DFT results

Within hybrid DFT (HSE06), the F-Si pair (F(O)–Si(Hf)) in zircon-type HfSiO4 (most stable geometry for each charge state) (remark: not checked against measurements) is found to have an Ω_rel for q = -1 with EF at the valence-band maximum of 9.0 Å3, a relaxation volume of the defect with charge -1, electron chemical potential at the CBM of 5.0 Å3, a dΔE_f/dε for (001) in-plane biaxial strain (positive in tension), q = -1, εF = 0 at the VBM of -141 meV/%, a rate of change of the formation energy with uniaxial-stress tensile strain along [100], q = -1, Fermi energy at the valence band edge, lowest value over orientations of -74 meV/% and an upper limit over orientations of the formation energy vs. tensile strain slope, uniaxial stress along [100], charge -1, Fermi energy at the valence band edge of -60 meV/%.
Within DFT (r2SCAN), Pca2₁ HfO2 with 6.25% La on cation sites, compensated by vacancies on 1.56% of O sites ((111) film, +1% biaxial strain, Hf30La2O63 SQS cell, homogeneous polarization switching via the tetragonal phase) (remark: the same calculation in r2SCAN+rVV10 missed its lab check; real films switch at far lower fields) is found to have an intrinsic coercive field from the maximum slope of the switching path, forward of 11.4 MV/cm and an intrinsic coercive field from the maximum slope of the switching path, backward of 9.5 MV/cm.
Within ωB97M-V/C-PCM//B3LYP-D4, the aqueous cleavage of the Si-O bond of Si(C(CH3)3)(CH3)2-OSiH3 (a cluster model of a silylated oxide or low-k film) by HF with H3O⁺ (direct mechanism with no adduct intermediate, 3 additional explicit waters, preformed etchant complex at 1 mol/L) (remark: this method missed its lab check; the change with temperature is unreliable) is found to have a log₁₀(k_TST/s⁻¹) per bond (80 °C, [preassociated etchant] = 1 M) of -3.9.
An In atom (bonded to 5 O at 2.07 to 2.16 Å) in amorphous In-Ga oxide (In:Ga = 1:5) (defect-free, quenched sample 8) was studied in r²SCAN with semicore states (remark: such values missed their lab check, which had only other elements; a learned potential made the glass), where its ¹¹⁵In NQCC (C_Q) equals 226 MHz.
an isolated Ir atom adsorbed at the B-type ledge of Pt(111) (triangular microfacet geometry) was studied in transition-state theory on PBEsol (remark: the same calculation in r2SCAN+rVV10 missed its lab check on barriers; functionals disagree on its spin), where its single-path rate of adatom descent at the step via the hopping mechanism at 25 °C equals 0.0077 s⁻¹, its single-path rate of adatom descent at the step via the hopping mechanism at 100 °C equals 6.4 s⁻¹, its single-path rate of adatom descent at the step via the hopping mechanism at 250 °C equals 14000 s⁻¹ and its single-path rate of adatom descent at the step via the hopping mechanism at 400 °C equals 960000 s⁻¹.
Within HSE06 (partly with r²SCAN force constants) + T-matrix and Boltzmann transport, Sr on a lattice site (Sr(Si)) in diamond cubic Si (charge state +1, 1 unpaired electron, off-center Sr, free-carrier scattering neglected) (remark: the same calculation in r2SCAN missed its lab check on dopants that give free carriers; leaves out scattering by the defect's spin or reorientation; rough, as it's largely extrapolated to long waves; rough, as its spin state depends on the k-points; rough, as an atom is too loosely held to be harmonic) is found to have a lattice thermal conductivity at 300 K for a defect concentration of 1 × 10²¹ cm⁻³ of 14.7 W/(m·K).
A Cl atom (in Cl2HSi; bonded to Si, and to Al of the surface) of reacted SiHCl3 (split into Cl2HSi (on Al) and Cl (on Al)) on Al(111) (clean surface) (adsorbate coverage of 0.91 per nm²) was studied in r²SCAN on r²SCAN+rVV10 geometries (remark: other products may be lower), where its ground-state Bader charge of Cl equals -0.81 e, its Bader charge of Cl with the core hole (hole charge included) equals -0.13 e and its increase in the adsorbate's Bader electron population with the core hole (an overestimate of the charge transfer) equals 0.45.
An In atom (bonded to 6 O; 3.57 Å from the defect) at interstitial H (charge +1; as a hydroxyl; nearest metals In at 2.6 Å, In at 2.7 Å, In at 2.7 Å, Zn at 2.8 Å and In at 2.9 Å) in amorphous indium-zinc oxide (2:1 In:Zn) was studied in DFT (r2SCAN) (remark: not checked against measurements; a learned potential made the glass; includes a lasting rearrangement of the glass; without the cell's charged background, about 0.2 eV higher per unit of positive charge; with the core hole its sign may differ), where its ΔEB(In 1s, initial state) with respect to the pristine-film In average equals -0.50 eV and its initial-state ΔBE(In 1s) vs. the same atom without the defect equals -0.10 eV.
Within hybrid DFT (HSE06), W incorporated on the Mg sublattice (W(Mg)) in ordered Mg0.5Zn0.5O in Pmc21, orthorhombic (ordered alloy, elemental reference states for all atomic chemical potentials) (remark: a hybrid suits this metal reservoir poorly; not checked against measurements) is found to have an energy of defect formation with the Fermi level at the gap centre of 3.17 eV, a most stable charge state with the Fermi level at midgap of 2 e, a defect formation energy at the valence band maximum (q = +4) of -3.97 eV, a defect formation energy at the valence band maximum (q = +3) of -2.60 eV, a defect formation energy at the valence band maximum (q = +2) of -0.69 eV and a defect formation energy at the valence band maximum (q = +1) of 2.90 eV.
Nb on Mg's site in MgO in Fm-3m (charge +2, spin 1/2, about D4h symmetry, nucleus: Nb with 6 O at 2.00 to 2.09 Å, part of the defect and with the most spin) was studied in PBEsol on HSE06 geometries (remark: not checked against measurements), where its ⁹³Nb NQCC equals -30.2 MHz.
Within DFT (r2SCAN), the Mg-S pair (Mg(Ga)–S(As)) in zincblende GaAs in F-43m, cubic (charge 0, atom: Mg with 1 S at 2.49 Å and 3 As at 2.55 Å, part of the defect) is found to have a ground-state Bader charge of Mg of 1.55 e.
The reaction Si-O + H2 → Si-H + H-O of one molecule with one Si-O bond in borosilicate glass (BSG) with 4 B atoms per 15 Si atoms (Si30B8O72 cell) (for one representative 1.63 Å Si–O bond, attacked Si coordinated by 4 O, leaving O by 2 Si, Si–O–Si angle 124°) was studied in r²SCAN on r²SCAN+rVV10 geometries (remark: the same calculation in r2SCAN+rVV10 missed its lab check on reaction energies; the glass is a bond-switching model), where its energy of the product minus that of the free molecule plus the empty glass equals 1.46 eV.
Within DD-PBE0 on HSE06 geometries, Ru incorporated on the Ga sublattice (Ru(Ga)) in wurtzite GaN in P63mc, hexagonal (charge state 0, total spin 1/2, point group approx. Cs) is found to have an integrated spin density summed over all Ga sites of 0.07 electrons, an integrated spin density summed over all N sites of 0.24 electrons and an integrated spin density summed over all Ru sites of 0.69 electrons.
An O atom (bonded to 2 In, 1 Ga and 1 Zn at 1.85 to 2.28 Å) in amorphous multicomponent oxide with In, Ga and Zn cations in a mole ratio of 5:1:6 (pristine, quenched model 7) was studied in LAK on r²SCAN geometries (remark: such values missed their lab check; a learned potential made the glass), where its ¹⁷O NMR quadrupolar coupling parameter C_Q equals -1.76 MHz.
SiFI3* dissociation to SiFI2* and I* on C54-phase TiSi2(131) with mixed Si/Ti termination (indexed with a < b < c) was studied in r²SCAN+rVV10//rev-vdW-DF2 (remark: the same calculation in rev-vdW-DF2 missed its lab check; it probably has a faster way to split; no saddle, as the path falls straight to the products; the top lies below the separated reactants or products), where its apparent barrier along the proposed path, referenced to the gas-phase reactant equals -2.61 eV.
Within transition-state theory with Eckart tunneling on ωB97M-V//ωB97X-D3(BJ), the gas-phase ligand exchange SnCl2 + GeH4 → SnHCl + GeH3Cl (remark: not checked against measurements) is found to have a log10(k∞/k_coll) at 100 °C of -17.4, a log10(k∞/k_coll) at 200 °C of -14.6, a log10(k∞/k_coll) at 300 °C of -12.7 and a log10(k∞/k_coll) at 400 °C of -11.3.
The reaction F* + H* → HF (ligand's removal by adsorbed hydrogen; following HF → F* + H*) on unpassivated Co(0001) surface (periodic surface cell, 0.84 nm²) was studied in r²SCAN+rVV10, where its d(H–F) at the TS (bond formed) equals 1.34 Å, its TS bond length r(H–Co), shortest of 3 bonds broken in the reaction equals 1.86 Å, its length of the longest of 3 scissile H–Co bonds in the TS geometry equals 1.87 Å, its TS bond length r(F–Co), shortest of 3 bonds broken in the reaction equals 2.00 Å, its length of the longest of 3 scissile F–Co bonds in the TS geometry equals 3.53 Å and its lower bound on the imaginary vibrational wavenumber of the transition state equals 1051 cm^-1.
The band of the bend of CH bonded to two C and Pt (mixed with the bend of CH bonded to two C and Ir; the 3rd highest in wavenumber of 4 such; 2 modes per cell) at the reacting site after the step Pt(MeCp)Me3 → Pt(MeCp)Me2* + Me* on bare Ir(111) (1.0 nm² cell) was studied in DFT-PBEsol (remark: not checked against measurements; other bonds also changed, which the equation doesn't show; the product may have lower forms), where its surface-normal component of the infrared intensity per cell equals 1.2 km/mol.
interstitial O atom in the vicinity of the a-Hf0.5Zr0.5O2/a-SiO2 interface (site in a-Hf0.5Zr0.5O2 at 5.8 Å from interface no. 2, bound to 2 O in the +2 state and to 1 Hf plus 2 Zr in the -2 state) was studied in DFT (r2SCAN) (remark: one site in one model; the glass itself may hold the carrier; its depth differs with its charge; the same calculation in HSE06 missed its lab check), where its Et − Ev (+2/0), a-Hf0.5Zr0.5O2 equals 0.43 eV.
The reaction N-H* + As(NMe2)3 → N-As(NMe2)2* + HNMe2 (first ligand exchange) on β-Si3N4(0001) surface with 6.0 NH2/nm² and 6.0 NH/nm² (slab area 1.50 nm² per cell) was studied in HSE06-D3(BJ)//r²SCAN+rVV10 (remark: not checked against measurements), where its binding energy of the reactant to the surface (negative if bound) equals -0.72 eV, its reaction energy with reactants and products at infinite separation equals -0.63 eV and its reaction energy from isolated reactants to adsorbed products (before desorption) equals 0.57 eV.
Within PBEsol ΔSCF on r²SCAN+rVV10 geometries, a surface Mo atom (bonded to 10 Mo, and to N and Si of the adsorbate; 0.2 Å above the adsorbate-free surface's top heavy atom; one of 2 alike) beside intact adsorbed SiH2(NHtBu)2 on Mo(110) (clean surface) (adsorbate coverage of 0.65 per nm²) (remark: its lab check passed, but had no case like this; at best metastable, as a reacted form is lower) is found to have a Mo 3d5/2 binding energy (referenced to the Fermi level, calibrated to one measured line) of 227.82 eV and a Mo 3d5/2 core-level shift with respect to the substrate line of -0.08 eV.
the aqueous cleavage of the Si-O bond of Si(CH3)2-O in the ring Si(CH3)2O(SiH2O)3 (a cluster model of a low-k organosilicate) by F⁻ (with 3 extra explicit water molecules and 1 M etchant, via an associative route) was studied in r²SCAN-D4/SMD//B3LYP-D4 (remark: this method missed its lab check; the change with temperature is unreliable), where its log10(k_Eyring/s⁻¹) per bond at 80 °C with 1 mol/L etchant equals -0.1.
An ordered monolayer of the thiol C8H18S (R-SH → RS* + ½ H2, R = octyl) on unmodified nickel (111) was studied in rev-vdW-DF2 (remark: this kind of calculation missed its lab check), where its packing density with the lowest energy per molecule among 3.85, 4.81 and 5.5 equals 5.50 molecules/nm².
Within hybrid DFT (HSE06), Ga on Sn's site next to Ta on Sn's site in rutile SnO2 in P42/mnm (in its lowest form at each charge) (remark: not checked against measurements) is found to have a lowest eigenvalue of the elastic dipole tensor in charge state 0 (positive for lattice expansion) of -11.9 eV, an intermediate eigenvalue of the elastic dipole tensor in charge state 0 (positive for lattice expansion) of -10.2 eV and a largest principal value of the elastic dipole tensor in charge state 0 (positive for lattice expansion) of -5.2 eV.
Within r²SCAN+rVV10, the reaction Si-C + HBr → Si-Br + H-C of one molecule with one Si-C bond in amorphous SiOCN with 11% H (modelled as Si40O40N18C10H14) (at one 1.88 Å bond picked as typical, with the attacked Si bonded to 2 O, 1 N and 1 C, and the leaving C to 2 H and 2 Si at angles of 106°, 106° and 129° to the bond, with the molecule beside it, before it reacts) (remark: the glass is a bond-switching model) is found to have a Si···C separation of the attacked centre and the leaving atom of 1.88 Å, a distance from the molecule-derived Br to the attacked Si site of 7.03 Å, a Br(molecule)–H(transferred) distance of 1.45 Å and a distance between the leaving C and the transferred H of 5.70 Å.
a shorted capacitor of polar (Pca21) Hf0.5Zr0.5O2 (111) between Ru(0001) electrodes (6 cation planes thick, ordered alloy, hcp Ru strained to fit the film, abrupt single-domain model, polarization counted from cubic fluorite, with Pt in place of the metal of the electrode's first plane at its top interface, polarized away from the top interface) was studied in RPBE on r²SCAN+rVV10 geometries (remark: not checked against measurements), where its out-of-plane internal field E_int in the film (positive if parallel to the polarization) equals -1.7 MV/cm.
Within DFT-PBEsol, Ag hopping between interstitial positions in wurtzite BeO (path: the lowest for long-range travel within one plane, charge 0) (remark: a rival form or path lies close; not checked against measurements) is found to have a migration volume (positive if pressure raises the barrier) of 3.8 Å3.
Within RPBE on rescaled rev-vdW-DF2 geometries, an atomic F overlayer on IrAl(110) with mixed Al/Ir termination (5.9 F atoms per nm²) (remark: the same calculation in rev-vdW-DF2 missed its lab check on pure metals) is found to have an average binding energy per F with μ_F = E(HF, g) − ½ E(H2, g), negative if exothermic of -0.55 eV.
the elementary step SiH4* → SiH3* + H* on CoSi2(111) (Si termination) with PF3 pre-adsorbed at 1.8 per nm² (cell cross-section 1.12 nm^2) was studied in harmonic transition-state theory on RPBE//rev-vdW-DF2 (remark: the reactant is unbound in this method, so this means little), where its log10 of the forward rate coefficient in s⁻¹ at 200 °C equals 5.6, its log10 of the forward rate coefficient in s⁻¹ at 300 °C equals 6.7 and its log10 of the forward rate coefficient in s⁻¹ at 400 °C equals 7.5.
Within ωB97M-V/SMD//B3LYP-D4, the third intermediate in the aqueous cleavage of the Si-O bond of Si(OH)F2-OSi(OH)3 (a cluster model of SiO2) by HO2⁻ (keeping its O-O bond) (3 further explicit waters, etchant at 1 mol/L, associative path; at this point: adduct) is found to have a Wiberg bond index of the Si–O bond to the leaving group of 0.36, a q_IAO(central Si) of 1.89 e and an IAO charge on the leaving O of -0.85 e.
Within PW6B95-D3(BJ)//ωB97X-D3(BJ), the exchange reaction CrO2Cl2(g) + SiH3N(CH3)2(g) → CrO2(N(CH3)2)Cl(g) + SiH3Cl(g) (remark: not checked against measurements) is found to have a singlet TS enthalpy relative to isolated reactants (T = 298 K) of 23.9 kJ mol⁻¹.
The band of the O-H stretch of hydrogen-bonded OH bonded to Si (one mode per cell) at the reacting site before the step Zn-O-H* + Hf(NMe2)4 → Zn-O-Hf(NMe2)3* + HNMe2 (earlier: ZnMe2 binds at O-H and loses Me as CH4, then H2O replaces the grafted group's Me with OH, releasing CH4) on α-cristobalite SiO2(101) surface with 4.9 single silanol groups per nm² (supercell cross-section 1.6 nm²) was studied in r²SCAN+rVV10, where its average length of the bonds undergoing the stretching vibration equals 1.002 Å, its interatomic force constant along the bond axis, from the Cartesian Hessian equals 32.2 eV/Å² and its H-bond contact distance between H and O equals 1.62 Å.